Simulation summary

With HSE06 hybrid DFT, we obtain for the (100) surface of NiAgCu2 (I4/mmm) (5.6 Å film) (remark: doubtful: it includes the strain energy of another functional's geometry) a surface energy of 1.37 J m⁻².
Calculations on rhombohedral CoPd<sub>2</sub>Ni (11-20) (R3m) (5.3 Å thin film) with r2SCAN meta-GGA yield a surface energy of 1.79 J m⁻².
Calculations on the (110) surface of NbRuCu (I4mm) (6.8 Å film) with r2SCAN meta-GGA yield a surface energy of 2.15 J m⁻².
With HISS, we obtain for the (001) surface of Cr2Ta2C3 (C2/m) (9.7 Å film) (remark: doubtful: it includes the strain energy of another functional's geometry) a surface energy of 0.67 J m⁻².
Calculations on the (110) surface of Ba2CaRuO6 (Fm-3m) (8.8 Å film) with DFT (PBEsol) (remark: not the ground state) yield a surface energy of 0.94 J m⁻².
Calculations on monoclinic La<sub>2</sub>PdIn<sub>2</sub> (010) (C2/m) (6.0 Å thin film) with rev-vdW-DF2 yield a surface energy of 1.02 J m⁻².
With vdW-DF3-opt2, we obtain for the (100) surface of Ba4Sr3Ca2 (C2/m) (9.0 Å film) (remark: doubtful: it includes the strain energy of another functional's geometry) a surface energy of 0.49 J m⁻².
With DFT (PBEsol), we obtain for the (10-10) surface of HCoO2 (R-3m) (5.8 Å film) a surface energy of 2.45 J m⁻².
With r2SCAN+SOC, we obtain for the (100) surface of In4AlPSb4 (Imm2) (8.9 Å film) (remark: doubtful: it includes the strain energy of another functional's geometry) a surface energy of 0.44 J m⁻².
Calculations on the (10-10) surface of Sc3Ir2In3 (P-62m) (19.2 Å film) with PET-OMAD-S (machine-learned potential) yield a surface energy of 1.68 J m⁻².
With HSE06 hybrid DFT, we obtain for tetragonal SrPt<sub>2</sub>GaGe (100) (P4/nmm) (8.6 Å thin film) (remark: doubtful: it includes the strain energy of another functional's geometry) a surface energy of 0.88 J m⁻².
Calculations on monoclinic BaCuSn (010) (C2/m) (8.7 Å thin film) with r2SCAN+SOC yield a surface energy of 0.87 J m⁻².
Calculations on orthorhombic CuMoO<sub>4</sub> (110) (Cmcm) (4.8 Å thin film) with PET-OMat-S (machine-learned potential) yield a surface energy of 0.16 J m⁻².
With DFT (PBEsol), we obtain for the (010) surface of Ca2In (Pnma) (5.3 Å film) a surface energy of 0.60 J m⁻².
With r2SCAN meta-GGA, we obtain for monoclinic Tl<sub>4</sub>ZrTe<sub>4</sub> (110) (C2/m) (4.0 Å thin film) a surface energy of 0.37 J m⁻².
With r2SCAN+D3(BJ)+SOC, we obtain for cubic Hf<sub>2</sub>MoPd (110) (Fm-3m) (4.6 Å thin film) a surface energy of 2.39 J m⁻².